DFT results

## wurtzite aluminum nitride, Pd_Al center, charge 0, spin 3/2, about C3v symmetry, nucleus: Al with 4 N at 1.87 to 1.90 Å, 3.11 Å from the atom with the most spin, mean of 3 alike
DFT-HSE06 results
aluminum-27 nuclear quadrupole coupling eQV_zz/h: 2.47 MHz
quadrupole asymmetry parameter: 0.75
net spin within the atom's Voronoi cell: 0.006 electrons
d-orbital spin population in the atom's PAW sphere: 0.003 electrons